DFT results

crystal & space group & method & result \\
\hline
Ag$_{2}$LiCl$_{3}$ & Cmcm, #63 & DD-RSH-CAM & onset of strong absorption (10 per μm) 6.294 eV; reflectance at 589 nm 8.838 %; refractive index at 589 nm 1.846; extinction coefficient at 589 nm 0.000; refractive index at 193 nm 2.429; extinction coefficient at 193 nm 0.231 \\
PdHf & Pmma, #51 & r²SCAN & volume 18 Å³ per atom \\